Q: What does GGA-PBE give for Lu$_{3}$S$_{4}$ [I-43d, No. 220]?
A: The E$_{form}$ is -1.84 eV atom⁻¹.